Computed values

BeGaAsTe(11-20) [P3m1]; r2SCAN+rVV10; IP 5.3 eV
Sr₃PbO₄ [Fmm2]; HSE06 with spin-orbit coupling where it matters, at 300 K; valence-band DOS effective mass m_d* from HSE06 0.90 m₀
InAl3As4 [I-42m]; r2SCAN+rVV10 with the gap of HSE06, with independent particles; maximum principal long-wavelength index of refraction 2.95; single-oscillator energy E_0 4.7 eV
Li₃Ni₃TaO₇ [R3]; r2SCAN+U; magnetization M 0.0 Bohr magnetons per atom
Y₅In₂O₂ [Imma]; r2SCAN; rigidity modulus 35 GPa; elastic modulus 91 GPa
Cs₈AuTl₆In₅ [R-3c]; r2SCAN+rVV10; compression modulus 12 GPa
TaNb₂Sn [Cmcm]; Eliashberg theory (on r2SCAN's linear response, with PBEsol's spin-orbit correction); electronic heat capacity coefficient calculated with r2SCAN, after any correction for spin-orbit interaction 12.12 mJ/(mol K²); T_c (anisotropic Eliashberg, r2SCAN, any SOC correction included) 4.2 K; EPC constant λ 0.68; superconducting transition temperature from isotropic Eliashberg theory 3.5 K; spread of the SC gap Δ(k) over the FS (r2SCAN, incl. any SOC correction) 64 %; intrinsic London penetration depth from r²SCAN, with any correction for spin-orbit coupling 88 nm [measured: TaNb2Sn (Pm-3n): superconducting temperature 16.4 K]
BN [Amm2]; r2SCAN; formation enthalpy -1.3 eV per atom [measured: BN (hexagonal, P63/mmc): formation enthalpy -254.4 kJ/mol (298 K)]